crystal  case  method  remark  result
amorphous InGaZnO4  O atom (bonded to 2 In and 2 Zn; to 2 In and 1 Zn without the defect; 3.14 Å from the defect) at an O vacancy holding one H (charge +1; as H on metal; the missing O was bonded to 1 In, 1 Ga and 1 Zn; nearest metals In at 1.9 Å, Ga at 2.3 Å, Zn at 2.4 Å, In at 2.8 Å and In at 3.4 Å)  DFT-r2SCAN  such values missed their lab check; a learned potential made the glass  oxygen-17 quadrupolar coupling C_Q 2.05 MHz; EFG tensor asymmetry 0.17
a-MgSiO3  reaction Si-O + NH3 → Si-NH2 + H-O of one molecule with one Si-O bond, attack at the Si of one SiO4 unit, 1.63 Å bond taken as typical, leaving O shared by 2 Si with a bridging angle of 125°  transition-state theory on r²SCAN+rVV10  not checked against measurements; a learned potential made the glass; other bonds change too; includes the molecule's move from another atom, where it may react more easily; rough, as the saddle's unstable mode wasn't resolved; no tunnelling or back reaction  log10 of the pre-exponential factor in s⁻¹ at 25 °C, including the zero-point contribution 13.7; log10 of the pre-exponential factor in s⁻¹ at 400 °C, including the zero-point contribution 12.8; log10 of the pre-exponential factor in s⁻¹ at 900 °C, including the zero-point contribution 12.5